Calculated properties

dangling bond on a silicon atom with two Si and one O nearest neighbors, in the vicinity of the interface of the Si(001)/SiO2/HfO2 stack, 0.6 Å into the Si from interface 1, the upper (001) face of Si against SiO2, total charge 0, reaction: Si• + H2O → Si-OH + H by HISS (remark: one path at one site in one model; the molecule starts bonded to another atom; the released atom ends up bonded, not free; an end point may not be fully relaxed; not checked against measurements) → forward activation energy 2.30 eV
a regular C-C bond near the interface of SiO2 on the polar faces of 4H-SiC (model 4), 1.1 Å into the 4H-SiC from interface 1, the Si face, (0001), of 4H-SiC against SiO2, total charge +1, reaction: among the atoms of C-H-C, a step that breaks C-H and forms C-C and O-H by HSE06 hybrid DFT (remark: one path at one site in one model; a more direct path may be much lower; not checked against measurements) → forward activation energy 1.43 eV